{"formula": "CaPd6Bi", "sg": "Cmmm", "case": "Cmmm order", "xc": "SevenNet-l3i5 (machine-learned potential)", "aggregate shear-wave velocity VS [km s⁻¹]": 1.898, "elastic-constant Debye temperature TD [K]": 244.1}